First-principles data

Within PBEsol, rhombohedral BaZrP2 [R-3m] is found to have a lattice constant a of 3.919 Å, a lattice constant c of 21.53 Å, a density of 5.054 g/cm³ and a mean distance to the nearest neighbour of 2.789 Å. orthorhombic InGa4As5 [Imm2] was studied in r²SCAN, where its lattice constant a equals 4.063 Å, its lattice constant b equals 20.36 Å, its lattice constant c equals 5.758 Å, its density equals 5.357 g/cm³, its mean distance to the nearest neighbour equals 2.469 Å and its mean distance from Ga to its 4 nearest neighbours equals 2.464 Å.